According to SevenNet-0 (machine-learned potential), TaPt$_{2}$ [No. 63] has a formation energy of -0.8 eV per atom.

At the r2SCAN level, Ag2CdSiSe4 [I-42m] shows a formation energy of -0.4 eV per atom.

According to r²SCAN+SOC, IrPt$_{3}$ [No. 47] has a formation energy of 0.1 eV per atom.

At the PBEsol level, LaHf3 [P-6m2] shows a formation energy of 0.1 eV per atom.

According to r²SCAN+D3(BJ), Zr3TiO [Pm-3m] has a formation energy of -1.2 eV per atom.

At the HSE06 level, TaHfS3Se [P3m1, #156] (remark: doubtful: it includes the strain energy of another functional's geometry) shows a formation energy of -1.3 eV per atom.

According to HSE06, CuTl$_{3}$As$_{2}$Se$_{2}$ [No. 115] has a formation energy of -0.1 eV per atom.

According to optB88-vdW, Ca$_{5}$MgTe$_{6}$ [No. 157] (remark: doubtful: it includes the strain energy of another functional's geometry) has a formation energy of -1.5 eV per atom.

At the RPA@r²SCAN level, Li$_{4}$HF$_{3}$ [No. 221] shows a formation energy of -2.5 eV per atom.

At the RPA@r²SCAN level, TiNbCuAl$_{5}$ [No. 123] shows a formation energy of -0.3 eV per atom.

At the SevenNet-0 (machine-learned potential) level, PtLiAgSb [No. 216] shows a formation energy of -0.4 eV per atom.

According to PBEsol, PbAl2Si2O8 [P-3] has a formation energy of -2.7 eV per atom.

According to HSE06, Au2ZnSiS4 [I-42m] has a formation energy of -0.4 eV per atom.

According to PBEsol, Cs2NaLiTeSe [I212121] has a formation energy of -1.1 eV per atom.

According to LDA, MgZnSe2 [I-42d] (remark: doubtful: it includes the strain energy of another functional's geometry) has a formation energy of -0.9 eV per atom.

At the r2SCAN level, In$_{2}$TiF$_{6}$ [No. 12] (remark: doubtful: it relaxed to a cell whose proportions differ from the given one's by over 8%) shows a formation energy of -2.9 eV per atom.